Calculations on ordered Cs0.5Rb0.5BrF(100) surface (space group I4mm) (slab thickness = 10.4 Å) with HSE06 yield a calculated smallest direct gap of 3.389 eV.
With WC, we obtain for Co3MoRu3W (space group P-6m2) a near-Fermi-level density of states (DOS, window half-width ≈ 0.4 eV) of 0.956 states/eV per atom.
Calculations on Sr5LuO12 (space group Pm) (far pair) with HISS (remark: doubtful: it includes the strain energy of another functional's geometry) yield a defect pairing energy (negative when pairing is favourable) of -1.025 eV.
With r2SCAN, we obtain for neutral interstitial helium in GePdPt (space group P4/nmm) (vs. pure elements, 24 atoms/cell) a formation enthalpy of 2.0 eV.
Calculations on AgAu6In2 (space group P42/mnm) with vdW-DF-cx (remark: doubtful: it includes the strain energy of another functional's geometry) yield an enthalpy of formation of -0.1 eV/atom.
With r2SCAN+rVV10, we obtain for AsCoO6Sr(11-20) surface (space group P312) (slab thickness = 4.9 Å) a maximum site-projected spin moment of 1.160 μB.
Calculations on CdCl2OPb(010) surface (space group P21/c) (slab thickness = 12.0 Å) with HSEsol yield an EA of 3.4 eV.
Calculations on the (100) surface of WPd3 (space group I4/mmm) (5.8 Å film) with WC yield a near-Fermi-level density of states (DOS, window half-width ≈ 0.2 eV) of 1.135 states/eV per atom.
Calculations on an atomically thin sheet of NiC4N2H8O4 (space group C2/m) (1 monolayer) with PBEsol yield a valence band maximum below the vacuum level of 4.7 eV.
With PET-OMat-S (machine-learned potential), we obtain for perovskite CrInO3(100) surface (slab thickness = 8.0 Å) (remark: not the ground state) a surface energy of 1.4 J/m2.
Calculations on a mercury dopant on a thallium site in HPd3Tl (space group Pm-3m) (on 1 of 7 sublattice sites) with r2SCAN (remark: doubtful: the average over energy may be far from the value at the Fermi level itself, and can even change the other way) yield a near-Fermi-level density of states (DOS, window half-width ≈ 0.4 eV) of 0.240 states/eV per atom.
With r2SCAN, we obtain for a manganese dopant on a gallium site in β-GaS (space group P63/mmc) (on 1 of 16 sublattice sites) (remark: doubtful: it includes the strain energy of another functional's geometry) a substitution energy of 0.7 eV.
Calculations on a (100)-oriented film of Fe2O3 (thickness ≈ 10 Å) with r2SCAN yield a net magnetic moment μ of 1.2 μ_B/atom.
Calculations on CoGaHfNi(110) surface (space group F-43m) (slab thickness = 4.2 Å) with PET-OMat-S (machine-learned potential) yield a surface energy of 1.5 J/m2.
Calculations on an arsenic dopant on a sulfur site in Ag2GeMnS4 (space group I-4) (on 1 of 16 sublattice sites) with PBEsol+DMFT yield a maximum PM-phase persistent d-shell moment of 4.751 μB and a largest instantaneous d-shell magnetic moment of 4.778 μB.
With PBEsol, we obtain for a nickel dopant on a scandium site in scheelite-type O4ScV (on 1 of 10 sublattice sites) a calculated highest occupied to lowest unoccupied eigenvalue gap of 0.308 eV.
With r2SCAN+rVV10, we obtain for a neutral O vacancy (next to 1 Te) in Ba2La2NiTe2O12 (space group R-3) (38-atom cell, from the pure elements) (remark: doubtful: it includes the strain energy of another functional's geometry) a formation enthalpy of 2.8 eV.
With MACE-MPA-0 (machine-learned potential), we obtain for As4CaIn2Sr2 (space group C2/m) a Hill shear modulus of 16.12 GPa, an E_VRH of 42.00 GPa, a Poisson's ratio (Voigt–Reuss–Hill average) of 0.303, a longitudinal sound speed in the polycrystalline material of 3.416 km/s, a S-wave velocity of the polycrystalline material of 1.816 km/s and a Θ_D (elastic) of 198.7 K.
Calculations on CoLaO6Po(11-20) surface (space group P312) (slab thickness = 5.2 Å) with vdW-DF2 yield an EA of 5.7 eV.
Calculations on AgAu2CaZn2 (space group P-3m1) with r2SCAN yield a cell volume per atom of 19 A^3/atom.
Calculations on a neutral Mg vacancy (site 5 of 5) in Mg14GaSn (space group P4/mmm) (32-atom cell) with HSE06 yield a near-Fermi-level density of states (DOS, window half-width ≈ 0.4 eV) of 0.353 states/eV per atom.
Calculations on a neutral copper vacancy (next to 8 Al and 3 Pt) in Al6Cu2NiPt (space group P3m1) (30-atom supercell) with MS1 yield a near-Fermi-level density of states (DOS, window half-width ≈ 0.4 eV) of 0.211 states/eV per atom.
Calculations on an iodine dopant on a tellurium site in AsLa2Te (space group R3m) (on 1 of 13 sublattice sites) with r2SCAN yield a near-Fermi-level density of states (DOS, window half-width ≈ 0.4 eV) of 0.505 states/eV per atom.
Calculations on Au4Ca5Pd(110) surface (space group P4/mmm) (slab thickness = 10.0 Å) with HSE06 yield a near-Fermi-level density of states (DOS, window half-width ≈ 0.2 eV) of 0.470 states/eV per atom.